DFT results

compound	case	functional	remark	shortest O–Hf bond length [angstrom]	longest O-Hf bond distance [angstrom]	d(O–Hf_ads) [angstrom]
hydroxylated monoclinic HfO2 (001) facet with 7.6 μ-OH groups per nm²	surface O atom (bonded to 2 Hf, and to Hf of the adsorbate; 0.2 Å below the adsorbate-free surface's top heavy atom) beside the adsorbed product of the step O-H* + O-Hf(C5H5)(NMe2)2* → (O)2Hf(C5H5)(NMe2)* + HNMe2 (earlier: HfCp(NMe2)3 binds at O-H and loses NMe2 as HNMe2), at a coverage of 0.95/nm²	r2SCAN+rVV10	the product may have lower forms	2.13	2.15	2.00